DFT results

Compound & System & Theory & Remark & Initial-state Ga 1s binding energy relative to the average for gallium in the defect-free film [eV] & Initial-state contribution to the Ga 1s binding energy shift, referenced to the same atom with no defect present [eV] \\
\hline
low-density amorphous structure of InGaZnO$_{4}$ at 5.53 grams per cubic centimetre & Ga atom (bonded to 4 O; 3.30 Å from the defect) at an O vacancy holding two H (charge 0; as two H on metals; the missing O was bonded to 1 In, 1 Ga and 1 Zn; nearest metals Zn at 2.6 Å, In at 2.6 Å, Ga at 2.7 Å, Zn at 2.9 Å and Zn at 3.2 Å) & DFT-r2SCAN & not checked against measurements; a learned potential made the glass; with the core hole its sign may differ & -0.16 & -0.07 \\